First-principles data

Crystal & System & Method & Remark & s-like net spin within the atom's PAW radius [electrons] \\
\hline
reduced-density amorphous InGaZnO$_{4}$ (ρ = 5.53 g cm⁻³) & H atom (neighbours Ga at 1.61 Å (which has 3 O), In at 1.96 Å (4 O); nearest O at 2.59 and 2.63 Å) at an O vacancy holding one H (charge 0; as H on metal; the missing O was bonded to 1 In and 2 Ga; nearest metals Ga at 1.6 Å, In at 2.1 Å, Ga at 2.4 Å, In at 3.5 Å and Zn at 3.5 Å) & LAK on r2SCAN geometries & a learned potential made the glass; this form is never the stable one in HSE06 & 0.001 \\